Na3LiO2 (space group Pn-3m); PBEsol+D3(BJ) (remark: doubtful: the cell and its end members may not have kept one structure); mixing enthalpy with respect to Fm-3m Li2O and Fm-3m Na2O: 88.39 meV atom⁻¹
NaLi7O4 (space group P-43m); SCAN (remark: doubtful: it includes the strain energy of another functional's geometry); mixing enthalpy with respect to Fm-3m Li2O and Fm-3m Na2O: 59.90 meV atom⁻¹
Na5Li3O4 (space group P-43m); PBEsol+D3(BJ) (remark: doubtful: the cell and its end members may not have kept one structure); mixing enthalpy with respect to Fm-3m Li2O and Fm-3m Na2O: 108.8 meV atom⁻¹